Simulation summary

r²SCAN predicts that HfRh5 [#65] ((001)-plane biaxial strain: -1%) has a distance from hafnium to the furthest atom in its first coordination sphere of 2.790 Å and a (001) out-of-plane strain of 1.025 %.
r²SCAN gives ZrSi2-type hafnium digermanide a distance from hafnium to the furthest atom in its first coordination sphere of 3.125 Å.